{"formula": "monoclinic PbSr2Ba3O6", "sg": "#5", "case": "on the lattice of Ba3Sr2CaO6", "xc": "PBEsol", "remark": "doubtful", "hole conductivity effective mass (directional harmonic mean) [mₑ]": 1.023}
{"formula": "hexagonal SnMgSeTe", "sg": "#186", "case": "on the lattice of CdSnSeTe", "xc": "LDA", "hole conductivity effective mass (directional harmonic mean) [mₑ]": 0.425}